tetragonal LiNi2B2 (No. 141) by r2SCAN -> calculated VBM–CBM gap 0.0 eV